Computed values

Formula; Space group; Case; Method; Remark; Result
CdBa2(110) surface; I4/mmm; 11.9 Å thick; HSE06; -; calculated band gap 0.00 eV
Mg2SeS; Fmm2; -; PBEsol; -; volume 30.6 Å³ per atom
Li4Mg2SiGe; Cmm2; neutral Mg vacancy (site 3 of 3), 32-atom cell, from the pure elements; PBEsol+D3; doubtful: it includes the strain energy of another functional's geometry; formation energy 0.64 eV
Sc5As4S; I4/m; -; PBEsol; -; density of states within about 0.4 eV of the Fermi level 0.241 states/eV per atom
Ti5O2; C2/c; (001) surface, 10.7 Å film; r2SCAN; -; work function 3.02 eV
Ag4SrGe2(100) surface; Cmmm; 6.6 Å thick; HISS; -; density of states within about 0.2 eV of the Fermi level 0.365 states/eV per atom
NbTi2Ge2(100) surface; P4/mbm; 10.2 Å thick; r²SCAN+D3(BJ); -; density of states within about 0.2 eV of the Fermi level 0.759 states/eV per atom
Au4LaBa(11-20) surface; P6/mmm; 4.8 Å thick; r2SCAN; -; surface energy 0.83 J/m²
WNb3Ta4; P4/mmm; neutral missing Ta atom (14-fold site), 32-atom cell, μi = μi(pure element); PBEsol; -; formation energy 3.97 eV
CuAu2Sc3; P-3m1; -; rSCAN; doubtful: it includes the strain energy of another functional's geometry; formation energy -0.68 eV per atom
Pd2TeSe6(11-20) surface; P-31m; 13.4 Å thick; HSE06; -; calculated smallest direct gap 0.936 eV
NbNi; P4/mmm; (110) surface, 3.8 Å film; HISS+SOC; -; density of states within about 0.2 eV of the Fermi level 0.632 states/eV per atom
Al2GaAsSb2; P3m1; Sn incorporated on the Al sublattice (site 1 of 4), sublattice concentration 1/16; SCAN+rVV10; doubtful: it includes the strain energy of another functional's geometry; substitution energy 1.20 eV
Zn2Au2LaBa; P-3m1; In incorporated on the Zn sublattice, sublattice concentration 1/8; PET-MAD-S 1.6 (machine-learned potential); -; substitution energy -0.29 eV
AlGa3As3Sb(11-20) surface; R3m; 6.1 Å thick; PBEsol; -; ionization potential 4.98 eV
Pd2PtHf; Cmcm; neutral Pt antisite on the Hf site, 32-atom cell, μi = μi(pure element); HSE06; doubtful: it includes the strain energy of another functional's geometry; formation energy 3.94 eV
Mo3NbHf2; R-3m; W incorporated on the Hf sublattice, sublattice concentration 1/8; SevenNet-l3i5 (machine-learned potential); -; substitution energy 0.95 eV
InGa2P2Sb; Cm; -; B3LYP; -; "calculated widest gap near the Fermi level 1.544 eV; calculated gap between filled and empty levels 1.544 eV"
Al3Zr12Hf; P4/mmm; -; r²SCAN+SOC; -; density of states within about 0.4 eV of the Fermi level 0.992 states/eV per atom
MnPdLaGe2(100) surface; I-4m2; 6.4 Å thick; SevenNet-l3i5 (machine-learned potential); -; surface energy 1.01 J/m²
GaIn7As5Sb3; Pm; -; r2SCAN; -; "lattice constant a 6.208 Å; lattice constant b 4.396 Å; lattice constant c 17.66 Å"
BiSc3Te2(110) surface; I4/mmm; 5.8 Å thick; r2SCAN; -; work function 3.74 eV
Sc2Ba2O5; Ima2; neutral Cu interstitial, 36-site supercell; HSE06; -; "calculated widest gap near the Fermi level 1.961 eV; calculated gap between filled and empty levels 1.413 eV; net spin moment of the cell 1 μB; largest spin moment on one atom 0.074 μB"
Sr2ScO3F; P4/nmm; neutral Sr vacancy (5-fold site), 28-atom cell; N12; -; "net spin moment of the cell 1.994 μB; largest spin moment on one atom 0.259 μB"
Co2NiO4; I41/amd; Pt incorporated on the Ni sublattice, sublattice concentration 1/4; PBEsol; -; "density of states within about 0.4 eV of the Fermi level 0.681 states/eV per atom; spin polarisation near the Fermi level -34.16 %; net spin moment of the cell 6.638 μB; largest spin moment on one atom 1.222 μB"
RuAgKF6; P312; neutral Ag interstitial, 27-site supercell; HSE06; -; "calculated gap between filled and empty levels 0.023 eV; net spin moment of the cell 5 μB; largest spin moment on one atom 1.174 μB"
In3BiSe6; P21/m; -; HSE06+D3(BJ); -; "calculated widest gap near the Fermi level 1.658 eV; calculated gap between filled and empty levels 1.658 eV"
RuNb3(010) surface; Cmcm; 9.0 Å thick; mBEEF; doubtful: it includes the strain energy of another functional's geometry; surface energy 2.46 J/m²
Nb2SrBa3O9; P-3m1; -; PBEsol; -; "shear modulus (Hill average) 51.88 GPa; Young's modulus (Hill average) 131.7 GPa; elastic constant C11 197.3 GPa; elastic constant C12 69.85 GPa; elastic constant C13 64.29 GPa; elastic constant C33 105.7 GPa"
CuScOS; R-3m; -; HSE06; -; "calculated smallest direct gap 2.652 eV; hole mass (harmonic mean over directions) 0.739 m_e"
PdKCsH6; F-43m; -; HSE06; -; "density 2.868 g/cm³; mean distance to the nearest neighbour 1.958 Å; lattice constant a 8.701 Å; mean distance from K to its 12 nearest neighbours 3.125 Å; mean distance from Cs to its 12 nearest neighbours 3.125 Å"
SnThRb2S4; P2/m; neutral missing S atom (next to 1 Sn and 2 Th), 32-site supercell; PBEsol; doubtful; calculated widest gap near the Fermi level 0.831 eV